First-principles data

| Formula | Space group | System | Functional | Remark | a_iso(²⁷Al) [MHz] | ²⁷Al dipolar hyperfine coupling b (A∥ = a_iso + 2b) [MHz] |
|---|---|---|---|---|---|---|
| wurtzite AlN | P63mc | S on N's site next to Sc on Al's site, charge 0, spin 1/2, about Cs symmetry, nucleus: Al with 3 N at 1.85 to 1.87 Å and 1 S at 2.19 Å, 3.8 Å from the atom with the most spin | DD-PBE0 on HSE06 geometries | the isotropic part lacks core polarization | 53.2 | 3.42 |
| sapphire (Al2O3) | - | cobalt incorporated on the aluminum sublattice, charge -1, spin 3/2, about C3 symmetry, nucleus: Al with 6 O at 1.89 to 1.93 Å, 2.7 Å from the atom with the most spin | r2SCAN on HSE06 geometries | the isotropic part lacks core polarization | -0.18 | 0.93 |